First-principles data

Crystal & Space group & Case & Functional & Remark & Result \\
\hline
SrCaZn2Si2 & P-3m1 & neutral Ca-on-Zn antisite, 24-atom cell & DFT (PBEsol) & - & N(E) within ~0.4 eV of E_F 0.337 states/eV per atom \\
TiTa2Ru6Al3 & P-3m1 & W substituting for Ta, 12.5% W & DFT (r2SCAN) & - & N(E) within ~0.4 eV of E_F 0.423 states/eV per atom \\
Ag2SnSbTe4 & P2/m & neutral Te-on-Sb antisite, 32-atom cell & HSE12 & - & N(E) within ~0.4 eV of E_F 0.230 states/eV per atom \\
SnGe₄Si₉ & R3m, #160 & neutral hydrogen interstitial defect (Hᵢ), periodic cell with 42 atoms & GFN1-xTB (tight binding) & - & N(E) within ~0.4 eV of E_F 0.171 states/eV per atom \\
Ti₄IrAu & P4/mmm, #123 & copper at the iridium position (Cu_Ir), sublattice concentration 1/4 & vdW-DF-C09 & - & N(E) within ~0.4 eV of E_F 0.640 states/eV per atom \\
Sc₃Co₂Zn₃ & P31m, #157 & - & DFT (r2SCAN) & - & N(E) within ~0.4 eV of E_F 0.777 states/eV per atom \\
La₅Ge₂Sb & Fmmm, #69 & neutral antimony vacancy defect (Vac_Sb), periodic cell with 32 atoms & SOGGA & - & N(E) within ~0.4 eV of E_F 1.142 states/eV per atom \\
La₃Pt₂ & R3̄, #148 & neutral lanthanum vacancy defect (Vac_La) (10-fold site), periodic cell with 30 atoms & hybrid DFT (HSE06) & doubtful: a label or description may not fit the structure that was computed & N(E) within ~0.4 eV of E_F 0.724 states/eV per atom \\
MoAl₁₂ & Im3̄, #204 & niobium at the aluminum position (Nb_Al), sublattice concentration 1/48 & DFT (r2SCAN) & - & N(E) within ~0.4 eV of E_F 0.341 states/eV per atom \\
TiRh4Zn2Ge & P4/mmm & - & DFT (PBEsol) & - & N(E) within ~0.4 eV of E_F 0.341 states/eV per atom \\
Sc₃Te₂S₂ & P1̄, #2 & phosphorus at the sulfur position (P_S), sublattice concentration 1/10 & r2SCAN+rVV10 & - & N(E) within ~0.4 eV of E_F 0.282 states/eV per atom \\
Cr₂₃C₆ & Fm3̄m, #225 & zirconium at the chromium position (Zr_Cr) (12-fold site), sublattice concentration 1/23 & v2-sregTM & - & N(E) within ~0.4 eV of E_F 0.858 states/eV per atom \\
HfCuAl₅ & P4/mmm, #123 & neutral hafnium vacancy defect (Vac_Hf), periodic cell with 28 atoms & DFT (PBEsol) & - & N(E) within ~0.4 eV of E_F 0.389 states/eV per atom \\
In₂Ga₂BAs₅ & R3m, #160 & silicon at the arsenic position (Si_As) (next to 1 Ga and 3 In), Si doping level: 20% & DFT (LDA) & - & N(E) within ~0.4 eV of E_F 0.164 states/eV per atom \\
Ag₅In₂Sn & Pmmm, #47 & neutral silver vacancy defect (Vac_Ag) (site 3 of 4), periodic cell with 32 atoms & DFT (PBEsol) & doubtful: the k-mesh, or the interpolation on it, may be too coarse & N(E) within ~0.4 eV of E_F 0.327 states/eV per atom \\
ScTa₂Al₄ & I4/mmm, #139 & hafnium at the scandium position (Hf_Sc), sublattice concentration 1/4 & DFT (PBEsol) & - & N(E) within ~0.4 eV of E_F 0.445 states/eV per atom \\
Sc4SbTe3 & Cmmm & - & hybrid DFT (HSE06) & - & N(E) within ~0.4 eV of E_F 0.536 states/eV per atom \\
Sc₂AuAg₃ & P4mm, #99 & cadmium at the silver position (Cd_Ag) (next to 5 Ag and 5 Sc), sublattice concentration 1/12 & DFT (PBEsol) & - & N(E) within ~0.4 eV of E_F 0.379 states/eV per atom \\
TaNb₆C₂N₅ & P6̄m2, #187 & oxygen at the nitrogen position (O_N) (site 1 of 3), O doping level: 20% & optB86b-vdW & - & N(E) within ~0.4 eV of E_F 0.265 states/eV per atom \\
TaW₃S₅Se₃ & P1, #1 & - & r2SCAN+D3(BJ)+SOC & - & N(E) within ~0.4 eV of E_F 0.231 states/eV per atom \\
Ti3CuGa3 & C2/m & neutral Ti vacancy (next to 3 Cu, 6 Ga and 4 Ti), 42-atom cell & r2SCAN+SOC & - & N(E) within ~0.4 eV of E_F 0.690 states/eV per atom \\
TaW₃S₂Se₆ & P6̄m2, #187 & neutral selenium on the sulfur site (Se_S), periodic cell with 48 atoms & HSE06+D3(BJ) & - & N(E) within ~0.4 eV of E_F 0.144 states/eV per atom \\
Ba₅Ag & P4/mmm, #123 & - & hybrid DFT (HSE06) & - & N(E) within ~0.4 eV of E_F 1.188 states/eV per atom \\
Ag₅Al₄ & I4/mmm, #139 & neutral silver vacancy defect (Vac_Ag) (next to 6 Ag and 6 Al), periodic cell with 27 atoms & DFT (PBEsol) & - & N(E) within ~0.4 eV of E_F 0.346 states/eV per atom \\
Sr₃Sn₅ & Cmcm, #63 & - & DFT (r2SCAN) & - & N(E) within ~0.4 eV of E_F 0.381 states/eV per atom; arithmetic mean of the Voigt and Reuss shear moduli 21.31 GPa; Young's modulus E in the Hill approximation 53.30 GPa; Poisson's ratio (Hill) 0.251; longitudinal sound speed in the polycrystalline material 3.383 km/s; polycrystalline shear wave velocity 1.951 km/s \\
CoNi₄ & I4/m, #87 & - & DFT (r2SCAN) & - & N(E) within ~0.4 eV of E_F 1.109 states/eV per atom; spin polarisation in the vicinity of the Fermi level -72.28 %; arithmetic mean of the Voigt and Reuss shear moduli 100.5 GPa; Young's modulus E in the Hill approximation 261.5 GPa; stiffness matrix element C11 337.2 GPa; stiffness matrix element C12 153.9 GPa \\
Y8GeAs3Te3 & R-3m & - & DFT (r2SCAN) & - & N(E) within ~0.4 eV of E_F 0.404 states/eV per atom \\
V₄Cr₃Ir & P4/mmm, #123 & zirconium at the vanadium position (Zr_V), sublattice concentration 1/16 & DFT (r2SCAN) & - & N(E) within ~0.4 eV of E_F 0.600 states/eV per atom \\
NbWSi₃C₅ & P3m1, #156 & boron at the carbon position (B_C) (site 4 of 5), sublattice concentration 1/20 & optB86b-vdW & - & N(E) within ~0.4 eV of E_F 0.295 states/eV per atom \\
Ca₆Pd₂Ge & P31m, #157 & platinum at the palladium position (Pt_Pd), sublattice concentration 1/6 & r2SCAN+SOC & - & N(E) within ~0.4 eV of E_F 0.549 states/eV per atom \\
ZrFe₆P₄ & P6̄m2, #187 & neutral iron vacancy defect (Vac_Fe) (12-fold site), periodic cell with 33 atoms & r2SCAN-L & - & N(E) within ~0.4 eV of E_F 0.748 states/eV per atom \\
Ni₂B & Fm3̄m, #225 & - & DFT (PBEsol) & - & N(E) within ~0.4 eV of E_F 0.404 states/eV per atom \\